ordered CdI1.5Cl0.5 [R-3m, #166], neutral missing Cd atom (next to 2 Cl and 4 I), 24-atom simulation cell by PBE+D3(BJ) (remark: doubtful: the moment doesn't fit the electron count, so bands are partly filled on this k-mesh) → net spin moment of the cell 1.335 μB, largest spin moment on one atom 0.146 μB
ordered Zr0.25Ti0.75N (010) [C2/m, #12], 6.1 Å thin film by PET-OMAD-S (machine-learned potential) → surface energy 2.96 J/m2
MgCd2ZnSe4 [I-4] by GGA-PBE → energy of formation -0.79 eV/atom
Rh3Si2 (0001) [P-3m1, #164], 5.0 Å thin film by revPBE → theoretical band gap 0.00 eV
Sc2SeTe2 [R-3m] by optB86b-vdW → density of states within about 0.2 eV of the Fermi level 0.075 states/eV per atom
Sc2O3 (0001) [R-3c, #167], 7.1 Å thin film by GGA-PBEsol → theoretical smallest direct gap 4.975 eV; vs observed: bulk Sc2O3 (Ia-3): band gap = 5.7 eV
CuAuTe [Cmcm], (010) surface, 8.9 Å film by LDA (remark: doubtful: it includes the strain energy of another functional's geometry) → surface energy 0.51 J/m2
CuNi (001) [C2/m, #12], 8.4 Å thin film by LDA → surface energy 2.39 J/m2
Mo3SeS2Te3, two-dimensional (2D) nanosheet by LDA (remark: doubtful) → mean electron mass 0.65 m_e
MoCo6Si6 (10-11) [P6/mmm, #191], 11.0 Å thin film by GGA-PBE → mean distance to the nearest neighbour 2.327 Å, distance between the film's outermost nuclei 9.656 Å, shortest distance between two atoms 2.245 Å
rock-salt LiCl [Fm-3m] by r²SCAN → theoretical widest gap near the Fermi level 7.484 eV, theoretical gap between filled and empty levels 7.484 eV; vs observed: band gap = 9.4 eV (NaCl structure)
VTl3Se4 [I-43m, #217], P substitutional on Se, P doping level: 12.5% by PBE0 (remark: doubtful: the k-mesh, or the interpolation on it, may be too coarse) → theoretical widest gap near the Fermi level 1.571 eV, net spin moment of the cell 0.250 μB, largest spin moment on one atom 0.125 μB